α-AlF3(11-20) surface, ligand transfer F* + Hacac → acac* + HF, which hands acac to a top Al atom (originally bonded to 5 F), 1.39 nm² cell; rev-vdW-DF2//r2SCAN+rVV10 (remark: not checked against measurements); adsorption energy before reaction (negative if bound) -2.12 eV; ΔE from separated reactants to adsorbed products, prior to desorption -2.15 eV; ΔE_rxn (separated reactants → separated products, lowest-energy surface configuration found) -1.31 eV
free-standing graphene with a Stone-Wales defect and one Br atom; HSE06-D3(BJ) on r2SCAN+rVV10 geometries (remark: r2SCAN+rVV10 missed the one such barrier measured; bonds of the sheet break open; the atom probably desorbs more easily than it passes; partly strain, at r2SCAN+rVV10's lattice constant); energy barrier from its landing spot through the sheet to the opposite side 7.50 eV
cubic C (carbon) [No. 227], sodium interstitial, charge -1, no free-carrier scattering, 1e20 defects/cm³; HSE06 (partly with r2SCAN force constants) + T-matrix and Boltzmann transport (remark: the same calculation in r2SCAN missed its lab check on dopants that give free carriers; from a small supercell, whose images affect the defect strongly); phonon thermal conductivity kph at room temperature for a Casimir length of 20 nm 56.7 W/m·K; phonon thermal conductivity kph at room temperature for a Casimir length of 100 nm 130 W/m·K; phonon thermal conductivity kph at room temperature for a Casimir length of 1000 nm 232 W/m·K
(OH + H)/Si(100)-(2×1) (one pair per dimer, all OH on one side of the row), N atom (in C6H18N3Sn; bonded to 2 C and Sn; one of 3 alike) of the adsorbed product of the step O-H* + Sn(NMe2)4 → O-Sn(NMe2)3* + HNMe2, coverage 0.85 per nm²; r2SCAN on r2SCAN+rVV10 geometries (remark: the surface is metastable, as it has a lower form; the product may have lower forms); ground-state Bader charge of N -1.30 e; final-state partial charge on N from Bader analysis, including the charge of the core hole -1.18 e; gain in QTAIM electron population of the adsorbate due to the core hole (exaggerates the charge transfer) 0.15; CLS_max − CLS_min for N 1s over like atoms (initial state) 0.44 eV
amorphous In-Ga-Zn-O (In:Ga:Zn = 1:4:1), O atom (of a hydroxyl; neighbours Ga at 1.91 Å (which has 5 O), In at 2.22 Å (5 O), Ga at 2.30 Å (5 O); H at 1.022 Å; 1.02 Å from the defect) at interstitial H (charge +1; as a hydroxyl; nearest metals Ga at 2.3 Å, In at 2.5 Å, In at 2.5 Å, Ga at 2.6 Å and Ga at 2.8 Å); r2SCAN with half a core hole (remark: such values missed their lab check; a learned potential made the glass); E_onset(with defect) − E_onset(without defect) for the same atom's O K-edge absorption 1.46 eV; O K-edge absorption centroid shift relative to the same atom without the defect 1.16 eV
cubic yttrium sesquioxide [No. 206], zirconium-on-yttrium substitution adjacent to a zirconium-on-yttrium substitution, in its lowest form at each charge; HSE06 (remark: not checked against measurements); relaxation volume of the defect with charge 0 -9.1 Å3; biaxial strain coefficient of the defect formation energy ((001) plane, tensile positive), lowest value over all orientations, charge state 0 73 meV/%; (dE_f/dε_∥)_max over orientations, (001) biaxial strain, tension positive, q = 0 106 meV/%; lowest slope of formation energy vs. tensile strain among defect orientations, uniaxial stress along [110], charge 0 7 meV/%; dE_f/dε for uniaxial stress ∥ [110] (ε > 0 in tension, q = 0, max. over orientations) 66 meV/%
one added water molecule (whole or as two hydroxyls) in amorphous In-Ga oxide (In:Ga = 2:1), at a site beside a void where it rests at charge 0 as two hydroxyls, with O bonded to Ga at 2.05 Å, In at 2.15 Å, In at 2.35 Å, and O bonded to Ga at 2.10 Å, In at 2.13 Å, In at 2.23 Å, Fermi level at the conduction band minimum, against water vapour; r²SCAN (remark: a learned potential made the glass; not checked against measurements, and a related check on crystals missed; without dispersion; one site in one model); charged-state formation energy (q = 0) -0.82 eV
Ga_i near the amorphous SiO2/amorphous InGaZnO4 interface, model 2, 2.3 Å into the amorphous SiO2 from interface 2, bonded to 5 O at charge +3, bonded to 1 O at charge +1; HSE06 (remark: one site in one model; one charge is only metastable; not converged with the cell's size; an unsure charge correction; its depth differs with its charge; this method missed its lab check); (+3/+2) charge transition level above the a-InGaZnO4 VBM 3.96 eV; energy from the +3/+2 transition level up to the amorphous InGaZnO4 CBM -1.33 eV; (+3/+2) charge transition level above the a-SiO2 VBM 4.81 eV; energy from the +3/+2 transition level up to the amorphous SiO2 CBM 2.66 eV; (+3/+1) charge transition level above the a-InGaZnO4 VBM 2.87 eV; energy from the +3/+1 transition level up to the amorphous InGaZnO4 CBM -0.24 eV
aqueous conversion of [Zr(C3H4O3)(H2O)6]²⁺ (square antiprismatic, singlet, ligand bound by 1 alcohol O and 1 carboxyl O) to [Zr(C3H5O3)(OH)(H2O)4]²⁺ (pentagonal bipyramidal, singlet, ligand bound by 1 alcohol OH and 1 carboxyl O, protonated at coordinated alcohol O), balanced by liquid water; ligand, in any protonation state: L-lactate; PBE0-D3(BJ)/SMD//B3LYP-D4 with no outer waters (remark: not checked against measurements); Gibbs energy change under standard-state conditions at 25 °C -5.5 kJ/mol
oxygen vacancy (V_O) in the vicinity of the GeO2/Ge(110) interface, 0.6 Å into the amorphous GeO2 from interface 1, at a site bonded to 2 Ge; HISS (remark: one site in one model; the same calculation in HSE06 missed its lab check); effective correlation energy U_eff at charge state +1 -0.23 eV
TiN(111), with a full layer of O in the places of the next N, and H on one O in three, band of the bend of OH bonded to three Ti (6 modes per cell) at the reacting site before the step O-H* + MoO2Cl2 → O-MoO2Cl* + HCl, 0.9 nm² cell; r2SCAN+rVV10 (remark: such values missed their lab check in r2SCAN+rVV10; an idealized termination; less sure, as it couples to atoms that were held); harmonic freq. (intensity-weighted avg.) 634 1/cm; ω_harm (D in place of H) 506 1/cm
AlN (aluminium nitride), carbon-on-nitrogen substitution adjacent to a calcium-on-aluminum substitution, charge -1, spin 1/2, about C3v symmetry, nucleus: N with 3 Al at 1.82 to 1.84 Å and 1 Ca at 2.19 Å, 3.59 Å from the atom with the most spin, mean of 3 alike; HSE06; smallest-magnitude principal value of the ¹⁴N hyperfine tensor 0.13 MHz; nitrogen-14 hyperfine interaction tensor eigenvalue with the middle absolute value 0.15 MHz; largest-magnitude principal value of the ¹⁴N hyperfine tensor 1.06 MHz; core contribution to A_iso(¹⁴N) -0.18 MHz
cubic Mo (molybdenum) [No. 229], cleavage through a sheet of Sc on Mo sites in the (100) plane, 2.52 Sc per nm² or 1 per 4 primitive cells of the plane, neutral cell, cut between atomic planes 1.58 Å apart; r²SCAN (remark: not checked against measurements; r2SCAN probably overstates the clean faces' magnetism); relaxed work of separation W_sep (both surfaces combined) 6.17 J m-2
gaseous NbF4Cl, name: chlorotetrafluoroniobium; G0W0@ωB97X-D3(BJ)//ωB97X-D3(BJ) (remark: not checked against measurements); binding energy of occupied level 7, counted from the highest, with levels of like energy grouped 16.0 eV; binding energy of occupied level 8, counted from the highest, with levels of like energy grouped 16.4 eV; binding energy of occupied level 9, counted from the highest, with levels of like energy grouped 17.0 eV; binding energy of occupied level 10, counted from the highest, with levels of like energy grouped 17.4 eV; binding energy of occupied level 11, counted from the highest, with levels of like energy grouped 18.1 eV; binding energy of occupied level 12, counted from the highest, with levels of like energy grouped 25.7 eV
Ge–Si bond-breaking reaction in the etching of SiGe by aqueous HF2⁻ with NH4⁺, modeled by the GeH(OH)2-SiH3 cluster, 3 further explicit waters, etchant at 1 mol/L, its parts already together, associative path; B3LYP-D4/C-PCM (remark: this method missed its lab check; ωB97M-V's barriers for Ge and SiGe are far above those from measured etch rates); Gibbs free energy rise ΔG (25 °C, between the two barrier-defining points of ωB97M-V) 166.2 kJ/mol
monoclinic gallium sesquioxide, lead-on-gallium substitution, octahedral Ga site, charge +1, no free-carrier scattering, 1e20 defects/cm³; PBEsol (partly with r2SCAN force constants) + T-matrix and Boltzmann transport (remark: the same calculation in r2SCAN missed its lab check on dopants that give free carriers; the defect's scattering is probably a little low; the longest shear waves are probably too slow); mean phonon relaxation rate due to defect scattering at 1 THz 0.80 ns⁻¹